Within BEEF-vdW, lead incorporated on the vanadium sublattice in VCo3 in Pm-3m (on 1 of 8 sublattice sites) is found to have a density of states N(E) averaged over approximately E_F ± 0.4 eV of 1.207 states/eV per atom.

NpSi3 in P4/mmm was studied in MS-B86bl, where its density of states N(E) averaged over approximately E_F ± 0.4 eV equals 1.105 states/eV per atom and its maximum spin magnetic moment on a single atom equals 2.391 μ_B.

Within DFT (PBEsol), neutral antisite silver on the cobalt sublattice in Co4AgSe8 in I-4m2 (26-atom simulation cell) is found to have a density of states N(E) averaged over approximately E_F ± 0.4 eV of 0.560 states/eV per atom.

V3Mo5N8 in P-6m2 was studied in DFT (PBEsol), where its density of states N(E) averaged over approximately E_F ± 0.4 eV equals 0.424 states/eV per atom.

Within hybrid DFT (HSE06), germanium incorporated on the tin sublattice in AuInSn in P4_2/mmc (25% Ge doping) is found to have a density of states N(E) averaged over approximately E_F ± 0.4 eV of 0.317 states/eV per atom.

A neutral palladium vacancy defect (site 2 of 4) in Pd9AgZn2 in P4/mmm (48-atom simulation cell) was studied in vdW-DF2, where its density of states N(E) averaged over approximately E_F ± 0.4 eV equals 0.838 states/eV per atom.

Neutral antisite selenium on the lead sublattice in La5Pb3Se in P6_3/mcm (36-atom simulation cell) was studied in rev-vdW-DF2, where its density of states N(E) averaged over approximately E_F ± 0.4 eV equals 0.753 states/eV per atom.

Copper incorporated on the cobalt sublattice in Co3Si in P6_3/mmc (on 1 of 18 sublattice sites) was studied in DFT (r2SCAN), where its density of states N(E) averaged over approximately E_F ± 0.4 eV equals 1.077 states/eV per atom.

Within rev-vdW-DF2, a neutral Nb vacancy in NbMoSe2Te2 in P-6m2 (24-atom cell) is found to have a density of states N(E) averaged over approximately E_F ± 0.4 eV of 0.526 states/eV per atom.

Within DFT (r2SCAN), a neutral hydrogen interstitial in Hf3Rh2Al3 in P-62m (24-atom simulation cell) is found to have a density of states N(E) averaged over approximately E_F ± 0.4 eV of 0.401 states/eV per atom.

Within OFR2, ZrVSe4 in P2_1 is found to have a density of states N(E) averaged over approximately E_F ± 0.4 eV of 0.329 states/eV per atom, a spin polarization around the Fermi energy of 63.46 % and a maximum spin magnetic moment on a single atom of 1.305 μ_B.

Within DFT (PBEsol), a neutral ytterbium vacancy defect in Yb4Bi3 in I-43d (28-atom simulation cell) (remark: doubtful: the average over energy may be far from the value at the Fermi level itself, and can even change the other way) is found to have a density of states N(E) averaged over approximately E_F ± 0.4 eV of 7.901 states/eV per atom.

Within r2SCAN+SOC, CuTiGe in Pnma is found to have a density of states N(E) averaged over approximately E_F ± 0.4 eV of 0.588 states/eV per atom.

Pb substituting for Mg in Mg2Pd5Al in Pbam (1 in 8) was studied in DFT (r2SCAN), where its density of states N(E) averaged over approximately E_F ± 0.4 eV equals 0.229 states/eV per atom.

Within mBEEF, bromine incorporated on the tellurium sublattice in PbTe2 in I4/mcm (on 1 of 16 sublattice sites) is found to have a density of states N(E) averaged over approximately E_F ± 0.4 eV of 0.230 states/eV per atom.

Within LAK, Hf substituting for Ba (site 1 of 2) in Ba3CaRu2O9 in P-3m1 (1 in 6) (remark: doubtful: the average over energy may be far from the value at the Fermi level itself, and can even change the other way) is found to have a density of states N(E) averaged over approximately E_F ± 0.4 eV of 0.633 states/eV per atom.

Scandium incorporated on the yttrium sublattice in AlB2-type YSi2 (on 1 of 8 sublattice sites) was studied in MS-B86bl, where its density of states N(E) averaged over approximately E_F ± 0.4 eV equals 0.522 states/eV per atom.

Lead incorporated on the aluminum sublattice (14-fold site) in PtNi2Al3 in P4/mmm (on 1 of 12 sublattice sites) was studied in DFT-LDA, where its density of states N(E) averaged over approximately E_F ± 0.4 eV equals 0.390 states/eV per atom.

A neutral tin vacancy defect (site 2 of 5) in Sn5Ge3Si4 in Pm (24-atom simulation cell) was studied in hybrid DFT (HSE06), where its density of states N(E) averaged over approximately E_F ± 0.4 eV equals 0.200 states/eV per atom.

Platinum incorporated on the palladium sublattice in V5Pd in C2/m (on 1 of 4 sublattice sites) was studied in DFT (r2SCAN), where its density of states N(E) averaged over approximately E_F ± 0.4 eV equals 0.963 states/eV per atom.

Ru3Co7Cu4 in P3m1 was studied in DFT (r2SCAN), where its density of states N(E) averaged over approximately E_F ± 0.4 eV equals 0.779 states/eV per atom, its spin polarization around the Fermi energy equals -32.43 % and its maximum spin magnetic moment on a single atom equals 1.944 μ_B.

Within DFT (PBEsol), VCr2Mn3 in P4/mmm is found to have a density of states N(E) averaged over approximately E_F ± 0.4 eV of 1.344 states/eV per atom.

Within DFT (r2SCAN), aluminum incorporated on the cobalt sublattice in Ir3Co in P-6m2 (on 1 of 9 sublattice sites) is found to have a density of states N(E) averaged over approximately E_F ± 0.4 eV of 0.968 states/eV per atom, a spin polarization around the Fermi energy of -0.40 %, a total magnetic moment per cell of 18.84 μ_B and a maximum spin magnetic moment on a single atom of 2.087 μ_B.

Within hybrid DFT (HSE06), V4Au2CN in P-3m1 is found to have a density of states N(E) averaged over approximately E_F ± 0.4 eV of 0.464 states/eV per atom.

A neutral As vacancy in Y4BiAsTe2 in P2/m (32-atom cell) was studied in DFT-LDA, where its density of states N(E) averaged over approximately E_F ± 0.4 eV equals 0.472 states/eV per atom.

Within DFT (PBEsol), Ge substituting for Si (next to 6 Co, 1 Fe and 6 Si) in FeCo3Si4 in R3 (1 in 16) is found to have a density of states N(E) averaged over approximately E_F ± 0.4 eV of 0.616 states/eV per atom, a spin polarization around the Fermi energy of -21.04 % and a maximum spin magnetic moment on a single atom of 0.405 μ_B.

Within r2SCAN+D3(BJ), Mg6Pt5Ag in P2/m is found to have a density of states N(E) averaged over approximately E_F ± 0.4 eV of 0.229 states/eV per atom.

A neutral Pt vacancy in FeIr6Pt in P4/mmm (32-atom cell) was studied in HISS, where its density of states N(E) averaged over approximately E_F ± 0.4 eV equals 0.651 states/eV per atom and its maximum spin magnetic moment on a single atom equals 3.783 μ_B.

Y2RuNi3P4 in P-4m2 was studied in hybrid DFT (HSE06), where its density of states N(E) averaged over approximately E_F ± 0.4 eV equals 0.314 states/eV per atom.

Within DFT (PBEsol), Y3Rh2 in R-3 is found to have a density of states N(E) averaged over approximately E_F ± 0.4 eV of 0.709 states/eV per atom.

Within r2SCAN+SOC, mercury incorporated on the aluminum sublattice in ZrAuAl2 in P4/mmm (on 1 of 16 sublattice sites) is found to have a density of states N(E) averaged over approximately E_F ± 0.4 eV of 0.384 states/eV per atom.

Within DFT (PBEsol), Ti6Ga2C in P4/mmm is found to have a density of states N(E) averaged over approximately E_F ± 0.4 eV of 1.012 states/eV per atom.